formula, symmetry, theory, result
TlCoTc2O8, C2/m, r²SCAN+U, Co magnetic moment 2.46 μB; Tc magnetic moment -0.17 μB
La3AlTiSe7, P6_3, r²SCAN+rVV10, La magnetic moment 0.04 μB; Ti magnetic moment 1.32 μB